Simulation summary

HISS run on orthorhombic Ti₂VSi₃ (No. 38), (010) slab, 5.6 Å thick finished: E_vac − E_F = 4.58 eV
PBEsol run on W2Ta5Mo (P4/mmm) finished: cell volume per atom = 16.8 Å3/atom